At the r²SCAN with a full core hole level, the mean spectrum of 8 random O atoms in amorphous oxide with a metal composition of In:Ga:Zn = 5:1:6 (melt-quench model no. 4, without defects, 1 eV smearing, energy calibration from the experimental ZnO peak position) (remark: not checked against measurements; a learned potential made the glass) shows a cross section at the 1st of 2 maxima in the O K-edge NEXAFS spectrum of 0.87 Mb and an O K-edge XANES peak height (absolute cross section, 2nd of 2 peaks) of 0.88 Mb.
At the rev-vdW-DF2 level, Mo(N(CH3)2)2 adsorbed on the Si-terminated Mo5Si3(110) surface shows a shortest adsorbate-to-substrate Mo–Si bond distance of 2.44 Å, a shortest bond from adsorbate Mo to surface Mo of 3.04 Å, a shortest adsorbate-to-substrate H–Mo bond distance of 2.07 Å, a shortest adsorbate-to-substrate N–Mo bond distance of 2.24 Å, a d_max(Mo-N) within the adsorbate of 2.17 Å and a d_max(C-N) within the adsorbate of 1.48 Å.
According to r²SCAN+rVV10, the polar Pca2₁ phase of HfO2 with 3.12 cat.% Sr and compensating vacancies on 1.56% of O sites (ε = -2% (biaxial), (111) film, Hf31SrO63 SQS supercell, uniform P reversal along the tetragonal-mediated path) (remark: not checked against measurements; the tetragonal structure is distorted) has a polarization switching barrier of 62.7 meV per formula unit, a total energy change on polarization reversal with the dopant configuration frozen of 42.6 meV per formula unit, a P_s = ΔP/2 along the c axis of 53.1 μC/cm² and an out-of-plane component of the spontaneous polarization (P_s) of 31.6 μC/cm².
At the a mean-field microkinetic model on r²SCAN+rVV10//rev-vdW-DF2 (worse than guessing on published processes) level, an AB-type thermal ALD cycle (A = Ru(CO)5, B = SiH2I2) for RuSi on the Ru/Si termination of CsCl-type RuSi(110) (doses: 10 Pa for 2 s then 100 Pa for 10 s, with 5 s purges) (remark: this model missed its lab check; growth from the precursor alone may be false; the model has no sink for the precursor's carbon, so any that stays limits growth; some by-products' volatility is assumed; unlimited, CVD-like growth from an endless supply of gas, off the film's composition, with solid SiC favoured) shows a net Ru GPC at 100 °C of 0.25 atoms/nm² and a net Si GPC at 100 °C of 0.38 atoms/nm².
According to transition-state theory on r²SCAN+rVV10, the reaction O-H* + Ru(EtCp)2 → O-Ru(EtCp)* + EtCpH (Ru(EtCp)2 = bis(ethylcyclopentadienyl)ruthenium) at a full inhibitor layer of (tert-butyl)(dimethylamino)dimethylsilane (bound by SiMe2(tBu)(NMe2) + H* → SiC6H15* + C2H7N; 0.7 per nm²) on model SiOCH: methylated a-SiO2, 2.8 Si-CH3 nm⁻², 1.4 OH nm⁻² (lateral cell area 1.45 nm², under 10 Pa of gas) (remark: not checked against measurements; one patch of a glass that a learned potential made; the slab may have a lower form; with estimated vibrations) has a log10(k_des/s⁻¹) of the gaseous product at 250 °C of 6.1 and a log10 of the reactive sticking probability at 250 °C of -23.4.
At the r²SCAN+rVV10 level, single Re atom on suspended 1H-MoS2 monolayer with a 21.8° 5-7 tilt grain boundary having Mo-Mo bonds (activated state for permeation through the membrane) (remark: the saddle is unconfirmed) shows a distortion energy of the sheet of 3.13 eV.
At the harmonic transition-state theory on RPBE//rev-vdW-DF2 level, scission of surface-bound Mo(PF2)(PF3)2 into surface-bound Mo(PF2)(PF3) and PF3 on Mo(110) (remark: further bonds break past the saddle) shows a log₁₀ of the forward rate constant k_f (s⁻¹) at 200 °C of 6.8, a log₁₀ of the forward rate constant k_f (s⁻¹) at 300 °C of 7.8, a log₁₀ of the forward rate constant k_f (s⁻¹) at 400 °C of 8.5 and a 300 °C reverse rate constant per site at unit coverages, log10(k/s⁻¹) of 1.7.
According to ωB97X-D3(BJ), gaseous MgMe(OH)⁻ (doublet, anion of: hydroxo(methyl)magnesium) has a R_Mg–C of 2.136 Å, a R_Mg–O of 1.873 Å and a θ(C–Mg–O) of 128 deg.